DFT results

[r2SCAN+rVV10] 4-atom Ni cluster on β-Si3N4(10-10) with 4.5 NH2 and 4.5 NH per nm², lowest in energy among the flat-lying isomers (remark: a lower flat form between the capping groups may have been missed): shortest Ni-Ni distance within the cluster = 2.22 Å, shortest distance to a surface N atom = 1.94 Å, net Bader charge on the cluster = -0.09 e, net Hirshfeld spin moment on the cluster = 3.9 μB, adhesion energy against the free cluster frozen in this shape (positive if bound) = 3.56 eV